First-principles data

Si(111) surface with each topmost Si atom bonded to one H atom, etch step (*Si)3Si• + CHF3(g) → (*Si)3SiF + CHF2(g) (the dangling bond taking F from CHF3), 1.15 nm² supercell
functional: r2SCAN+rVV10
zero-point correction to the activation barrier (from the adsorbed state): -0.08 eV
zero-point correction to the transition-state energy (relative to the separated reactants): -0.07 eV
zero-point correction to the adsorption energy before reaction: 0.01 eV
zero-point correction to the reaction energy (from the separated reactants to the separated products): -0.09 eV

reaction of the SiO2 model cluster Si(OSiH3)2F-OSiH3 with two molecules of HF in water that breaks the Si–O bond, 1 M pre-complexed etchant, +3 explicit H2O, associative route
functional: ωB97M-V/SMD//B3LYP-D4
remark: this method missed its lab check
Gibbs energy of the reactant complex relative to the separated reactants (25 °C): 34.7 kJ/mol
Gibbs energy of the first transition state relative to the separated reactants (Si-F forms and H transfer, 25 °C): 57.7 kJ/mol
Gibbs energy of the first intermediate relative to the separated reactants (adduct, 25 °C): 35.5 kJ/mol
Gibbs energy of the second transition state relative to the separated reactants (2 H transfers, 25 °C): 48.4 kJ/mol
Gibbs energy of the second intermediate relative to the separated reactants (adduct, 25 °C): 46.0 kJ/mol
Gibbs energy of the third transition state relative to the separated reactants (Si-O breaks, 25 °C): 55.5 kJ/mol

one Ru atom on free-standing pristine monolayer 1T-SnS2, where it lands, in a periodic sheet of 48 atoms
functional: r2SCAN+rVV10
highest filled level relative to the vacuum (on the atom's side): -5.76 eV
lowest empty level relative to the vacuum (on the atom's side): -5.22 eV

hcp Ru(0001) / 4 atomic planes of fcc Rh(111) / hcp Ru(0001) junction, listed bottom to top, strain ≤ 0.4%, close-packed rows parallel
functional: r2SCAN
remark: an idealized interface
interlayer spacing (between the lower Ru and the Rh): 2.16 Å
shortest Ru-Rh distance (between the lower Ru and the Rh): 2.66 Å

amorphous In-Ga-Zn oxide (In:Ga:Zn = 3:1:1), O atom (neighbours Ga at 1.89 Å (which has 5 O), In at 2.03 Å (4 O), In at 2.17 Å (5 O); 2.61 Å from the defect) at an O vacancy (charge +2; the missing O was bonded to 4 In; nearest metals In at 2.4 Å, Ga at 2.4 Å, In at 2.6 Å, In at 2.7 Å and In at 2.7 Å)
functional: r2SCAN with a full core hole
remark: such values missed their lab check; a learned potential made the glass; the structure isn't a minimum in HSE06
shift of the onset of the O K-edge absorption (relative to the same atom without the defect): -0.15 eV
shift of the centroid of the O K-edge absorption (relative to the same atom without the defect): -0.14 eV

Ti at the Σ5 (210)[001] symmetric tilt grain boundary in fcc Ir, substituting for Ir, 1.21 solute atoms per nm²
functional: LAK + Landauer transport
remark: the same calculation in r2SCAN missed its lab check on pure metals' clean boundaries; may not be converged
specific resistance added to the clean boundary's: 0.088 fΩ m²
specific resistance: 0.573 fΩ m²
mean electron reflection probability: 53.6 %
Landauer conductance per area: 0.9364 ×10¹⁵ S/m²

single S atom adsorbed on free-standing puckered GeS monolayer
functional: rev-vdW-DF2
remark: an unsure charge correction; such values missed their lab check
transition level above valence band (+2/+1): -0.69 eV
transition level below conduction band (+2/+1): 2.34 eV
transition level relative to the vacuum level (+2/+1): -5.84 eV

Rh in Fm-3m, La_Rh defect
functional: optB86b-vdW on r2SCAN geometries
remark: not checked against measurements
solution energy (against bulk La): 0.41 eV

Au in Fm-3m, F_Au defect
functional: r2SCAN
relaxation volume (216-site supercell): -6.0 Å³
distance from the defect atom to the nearest Au atom: 2.88 Å
Bader charge of the F defect atom: -0.70 e

neutral Mn atom interacting with a neutral W atom in vacuum, head-on approach along the lowest potential curve found, at the stated c.m. energy
functional: scalar-relativistic CCSD(T)
remark: not checked against measurements; lacks spin-orbit coupling, which matters here; less sure, as one determinant describes the pair poorly
distance of closest approach (at 3 eV): 1.583 Å
distance of closest approach (at 10 eV): 1.416 Å

an O vacancy with added Cl near the interface of amorphous SiO2 on amorphous InGaZnO4 (model 2), 0.5 Å into the amorphous InGaZnO4 from interface 1
functional: HSE06
remark: one site in one model; includes a wider rearrangement of the stack; a lower structure may be missing; not checked against measurements
binding energy (positive if bound) relative to a free Cl atom (Fermi level at the VBM of amorphous InGaZnO4): 1.20 eV
binding energy (positive if bound) relative to a free Cl atom (Fermi level at mid-gap of amorphous InGaZnO4): 2.51 eV
binding energy (positive if bound) relative to a free Cl atom (Fermi level at the CBM of amorphous InGaZnO4): 3.82 eV

c-[C(CHCH)CCHCHCHCH]* + O* → c-[C(CHCH)CCCHCHCH]* + OH* on Mo(321)
functional: optB88-vdW//rev-vdW-DF2
remark: not checked against measurements
reaction energy (each species adsorbed separately): -0.21 eV

gas-phase reaction ZrBr4 → ZrBr3 + Br
functional: ωB97M-V//PBE0-D3(BJ)
remark: not checked against measurements
reaction enthalpy at 298 K: 391.9 kJ/mol

Os2Al3 in I4/mmm, V_Os–V_Al complex
functional: RPBE
remark: not checked against measurements; uses lower magnetic states in which it wasn't relaxed
binding energy (positive if they attract) (Al vacancy and Os vacancy): 0.82 eV

Si2N2O in Cmc2_1, H_i–H_i, charge +1, spin 1/2, about C1 symmetry, nucleus: H with 1 N at 1.06 Å, part of the defect, 1.52 Å from the atom with the most spin
functional: r2SCAN on HSE06 geometries
remark: this charge is never the stable one
isotropic ¹H hyperfine coupling a: -26.5 MHz
axial ¹H hyperfine coupling b (A∥ = a + 2b): 27.9 MHz
net spin on the atom (in its Voronoi cell): 0.051 electrons

Mg atom inserted into amorphous Ta2N, initially placed in the largest voids and relaxed, averaged over sites
functional: RPBE on r2SCAN geometries
remark: not checked against measurements; a learned potential made the glass; the glass settled further at some sites
solution energy (against bulk Mg): 0.74 eV

gaseous ZrH3(SH), name: trihydrido(sulfanyl)zirconium
functional: PBE0-D3(BJ)//ωB97X-D3(BJ)
remark: not checked against measurements
vertical ionization energy: 10.12 eV
adiabatic ionization energy (the cation is rearranged): 7.97 eV
vertical electron affinity: 0.77 eV
adiabatic electron affinity: 1.19 eV
anion vertical detachment energy: 1.39 eV

C2H6 on amorphous Al2O3 with 7.2 OH/nm², molecular adsorbate, areal density 0.90 nm⁻²
functional: HSE06-D3//r2SCAN+rVV10
remark: not checked against measurements; one small patch, and a learned potential made the glass; the surface is metastable, as it has a lower form
adsorption energy (negative if bound): -0.35 eV

SiMe3(NHSiMe3) adsorbed on α-cristobalite SiO2(101) with 4.9 single silanols per nm², molecular adsorbate, areal density 0.61 nm⁻²
functional: r2SCAN+rVV10
remark: this method missed its lab check
adsorption energy (negative if bound): -0.90 eV

gas-phase dissociative electron attachment e⁻ + InMe3(PMe3) → InMe3⁻ + PMe3
functional: r2SCAN-D4//ωB97X-D3(BJ)
remark: not checked against measurements
thermochemical threshold energy at 0 K: 0.41 eV

bare amorphous HfO2, etch step *OH + *OH → *O + H2O(g) (H2O forming from OH and a neighbouring OH; once the site has reacted with 2 HBr), 1.19 nm² cell
functional: HSE06-D3(BJ)//r2SCAN+rVV10
remark: not checked against measurements; one patch of a glass that a learned potential made; the initial surface may have a lower form
activation barrier: 1.33 eV
reverse barrier (from the adsorbed products): 0.74 eV
overall barrier (largest rise from any state to a later one, desorption included): 1.70 eV

bare Cu(111), inhibitor layer of benzenethiol (bound by PhSH → C6H5S* + ½ H2), 1.48 nm² cell
functional: rev-vdW-DF2//r2SCAN+rVV10
remark: r2SCAN+rVV10 missed its lab check on layers' densities and losses; the full layer is bonded otherwise than a lone molecule
reaction energy per added molecule (from 4.7 to 5.4 per nm²): -0.63 eV
reaction energy per added molecule (from 5.4 to 6.1 per nm²): 3.16 eV

oxygen vacancy in amorphous In–Ga–Zn–O (In:Ga:Zn = 4:1:1), realization no. 6 of the 174-atom cell
functional: HSE06 (relaxed in HSE06)
remark: a learned potential made the glass; not checked against measurements; the highest saddle's energy is only estimated
long-range migration barrier from the deepest site (charge +2): 1.07 eV

Ta(NH2)I3* → Ta(HI)(NH)I2* on the N-terminated ε-TaN(10-11) surface
functional: harmonic transition-state theory on optB88-vdW//rev-vdW-DF2
remark: the same calculation in rev-vdW-DF2 missed its lab check on barriers; the barrier may be far too high, as the path may not begin at the reactant's lowest pose; only an estimate, as no saddle converged
log10 of the forward rate constant in s⁻¹ (200 °C): -3.4
log10 of the forward rate constant in s⁻¹ (300 °C): -0.4
log10 of the forward rate constant in s⁻¹ (400 °C): 1.7
log10 of the backward rate constant in s⁻¹ (300 °C): 11.4

LaAlGe in I4_1md, r2SCAN-relaxed structure
functional: HSE06 + Boltzmann transport with a constant mean free path
remark: the same calculation in r2SCAN missed its lab check; its Fermi surface is small, so slight doping could change this greatly; this method found a gap on its coarse mesh, which may be false
ordinary weak-field Hall coefficient at 295 K (negative if electron-like) (field along a): -87.1 ×10⁻¹⁰ m³/C
ordinary weak-field Hall coefficient at 295 K (negative if electron-like) (field along c): 109 ×10⁻¹⁰ m³/C
ordinary weak-field Hall coefficient at 295 K (negative if electron-like) (averaged over directions): -21.9 ×10⁻¹⁰ m³/C

fully strained (unrelaxed in-plane) epitaxial Ir layer on Ru(0001), 3-monolayer film
functional: r2SCAN+rVV10
work function: 5.65 eV
shortest distance from the first layer to substrate Ru: 2.68 Å
Bader charge per atom of the first layer: -0.11 e
magnitude of the top layer's Hirshfeld spin moment per atom: 0.00 μB
top layer's d-band centre relative to the Fermi level: -2.40 eV

Ca2In in Pnma, r2SCAN structure, axes b < a < c
functional: r2SCAN + Boltzmann transport with a constant mean free path
remark: this method missed its lab check; the bands' parts of the mean Hall coefficient nearly cancel, so unequal scattering could change even its sign
ordinary weak-field Hall coefficient at 295 K (negative if electron-like) (field along a): -5.46 ×10⁻¹⁰ m³/C
ordinary weak-field Hall coefficient at 295 K (negative if electron-like) (field along b): -7.48 ×10⁻¹⁰ m³/C
ordinary weak-field Hall coefficient at 295 K (negative if electron-like) (field along c): -2.17 ×10⁻¹⁰ m³/C
ordinary weak-field Hall coefficient at 295 K (negative if electron-like) (averaged over directions): -5.04 ×10⁻¹⁰ m³/C

intermediate in the aqueous cleavage of the Si-C bond of Si(OH)3-CH3 (a cluster model of a low-k organosilicate) by H3PO4, 3 further explicit waters, etchant at 1 mol/L, dissociative path; at this point: with the bond broken and nothing in its place
functional: B3LYP-D4/C-PCM
Si-C distance (bond to the leaving group): 3.104 Å

gaseous ReBr4, name: rhenium tetrabromide
functional: PBE0-D3(BJ)//ωB97X-D3(BJ)
remark: not checked against measurements
vertical ionization energy: 8.22 eV
adiabatic ionization energy: 7.76 eV
vertical electron affinity: 2.65 eV
adiabatic electron affinity: 3.41 eV
anion vertical detachment energy: 4.17 eV

bare C54-TiSi2(001), C atom (bonded to O and 2 C, and to Si of the surface) of intact adsorbed acetone, coverage 0.64 per nm²
functional: r2SCAN ΔSCF on r2SCAN+rVV10 geometries
remark: not checked against measurements; the thin slab distorts; the surface is metastable, as it has a lower form
core-level C 1s binding-energy shift (relative to C bonded to O and 2 C in gaseous acetone, after adding the adsorbate-free surface's work function): -4.22 eV
initial-state part of the C 1s shift (relative to C bonded to O and 2 C in gaseous acetone, after adding the adsorbate-free surface's work function): -0.64 eV
final-state (screening) part of the C 1s shift (relative to C bonded to O and 2 C in gaseous acetone, after adding the adsorbate-free surface's work function): -3.58 eV

polar orthorhombic (Pca21) ZrO2 with Y on 6.25% of the cation sites and Nb on 6.25% of the cation sites, clamped to the polar phase's (001) plane at -2% biaxial strain, in its own lowest orientation, one quasi-random Zr28Y2Nb2O64 cell
functional: r2SCAN
remark: not checked against measurements
shortest edge of the pseudocubic cell: 4.979 Å
middle edge of the pseudocubic cell: 5.187 Å
longest edge of the pseudocubic cell: 5.311 Å

polar dissociation of an isolated TeH(CF3) molecule to TeH⁻ and CF3⁺ by electron impact
functional: ωB97M-V//ωB97X-D3(BJ)
remark: not checked against measurements
thermochemical threshold energy at 0 K: 9.13 eV